L12 Ir3Nb, uniaxial ε_[111] = +3%, ε⊥ = 0 by PBEsol → density of states within about 0.2 eV of the Fermi energy 0.417 states/eV per atom, Fermi-surface average of vF 5.867 10⁵ m/s, strain energy per atom 26.77 meV/atom, uniaxial stress (+ tensile, − compressive) 18.75 GPa
orthorhombic Ga5N2P3 (space group Imm2) by PBEsol → density of states within about 0.2 eV of the Fermi energy 0.009 states/eV per atom, Hill shear modulus 63.67 GPa, Young's modulus E in the Hill approximation 159.3 GPa, isotropic Poisson ratio (VRH) 0.251, hardness (Vickers, empirical estimate) 9.614 GPa, polycrystalline P-wave velocity 6.299 km/s